1. Au4Cs [Fmmm, orthorhombic]: rev-vdW-DF2 E_f -0.1 eV atom⁻¹
2. K2TlAsTe3 [P213], (201) surface: r2SCAN+rVV10 surface energy 0.3 J/m2
3. Bi3Y5O12 [Im-3m, cubic]: DFT (r2SCAN) theoretical smallest valence-to-conduction band separation at the same k-point 3.15 eV
4. AcPtAs [P213]: DFT (r2SCAN) net magnetization 0.0 μ_B/atom